DFT results

Within r2SCAN, Pt substituting for Co in Co2ZrSi2 [I4/mmm] (1 in 10) is found to have a density of states within about 0.4 eV of the Fermi level of 0.496 states/eV per atom. Within MS0, a neutral Cr-on-As antisite in CrCo5As [P4/mmm] (28-atom cell) (remark: doubtful) is found to have a density of states within about 0.4 eV of the Fermi level of 0.463 states/eV per atom, a spin polarisation near the Fermi level of -14.54 %, a net spin moment of the cell of 12.8 μB and a largest spin moment on one atom of 2.428 μB. Within N12, a Ru(Rh)^0 center in Ru-Rh compound RuRh4 [C2/m] (cell size N_atoms = 30) is found to have a density of states within about 0.4 eV of the Fermi level of 1.271 states/eV per atom. Within PBEsol, a Hg(Ga) center (10-fold site) in La-Ga-Al compound La3Ga3Al8 [Immm] (1 out of 9) is found to have a density of states within about 0.4 eV of the Fermi level of 0.347 states/eV per atom. Within HSE03, an Y(In) center in D019 Ti3In [P6_3/mmc] (1 out of 6) is found to have a density of states within about 0.4 eV of the Fermi level of 0.828 states/eV per atom. Within HSE06, a P(O) center in barium tungsten oxide (BaW4O12) [Im-3m] (1 out of 24) is found to have a density of states within about 0.4 eV of the Fermi level of 0.137 states/eV per atom. Within HSE03, Sn substituting for Se (site 2 of 2) in 4Hb-TaSe2 [P63/mmc] (1 in 24) is found to have a density of states within about 0.4 eV of the Fermi level of 0.435 states/eV per atom. Within vdW-DF-C09, D022 TaAl3 is found to have a density of states within about 0.4 eV of the Fermi level of 0.188 states/eV per atom. Within TASK, an Ag(Cu) center in Pt-Cu compound Pt7Cu [Fm-3m] (1 out of 4) is found to have a density of states within about 0.4 eV of the Fermi level of 1.073 states/eV per atom. Within HSE06, a Ni(Mn) center (site 2 of 2) in manganese gallium germanide (Mn6GaGe) [P-6m2] (1 out of 18) is found to have a density of states within about 0.4 eV of the Fermi level of 0.397 states/eV per atom, a spin polarisation near the Fermi level of -27.61 %, a net spin moment of the cell of 58.06 μB and a largest spin moment on one atom of 3.554 μB. Within LDA, the Mg-Ru-Ga compound Mg2RuGa3 [R-3m] is found to have a density of states within about 0.4 eV of the Fermi level of 0.403 states/eV per atom. SrRh2O6 [P-31m] was studied in MS-B86bl, where its density of states within about 0.4 eV of the Fermi level equals 0.471 states/eV per atom, its spin polarisation near the Fermi level equals -41.37 % and its largest spin moment on one atom equals 0.951 μB. Within r2SCAN+D3(BJ), tantalum selenide (Ta2Se) [P4/nmm] is found to have a density of states within about 0.4 eV of the Fermi level of 0.555 states/eV per atom. A Mo(W) center (site 3 of 3) in tungsten rhenium selenide (W3ReSe8) [Pmm2] (1 out of 6) was studied in GFN1-xTB (tight binding) (remark: doubtful: it relaxed to a cell whose proportions differ from the given one's by over 8%), where its density of states within about 0.4 eV of the Fermi level equals 0.220 states/eV per atom. Within r2SCAN+rVV10, a neutral Co vacancy in Ta2CoAl3 [P63/mmc] (36-atom cell) is found to have a density of states within about 0.4 eV of the Fermi level of 0.671 states/eV per atom. Within HSE06, a Se(Te) center (site 2 of 2) in Y6As2PTe3 [P-1] (1 out of 9) is found to have a density of states within about 0.4 eV of the Fermi level of 0.292 states/eV per atom.